First-principles data

o-phase Hf0.5Zr0.5O2 with W(001) top and bottom electrodes, Zr atom (bonded to 5 O at 2.03 to 2.33 Å and 1 H at 2.11 Å; bonded to the added H; 3.0 Å into the orthorhombic Hf0.5Zr0.5O2 from the electrode's outer plane that the polarization points away from) at interstitial H (1.5 Å into the orthorhombic Hf0.5Zr0.5O2 from the electrode's outer plane that the polarization points away from) in a stack; r2SCAN ΔSCF (remark: atoms' shifts narrowly missed their lab check; one small model of the interface; a final state screened by an electron from the metal, up to 1 eV under the poorly screened one; the oxide's binding energies are probably too high); Zr 3d core-level shift relative to the free ZrF4 molecule (solid BE from E_F, molecular BE from E_vac) -9.64 eV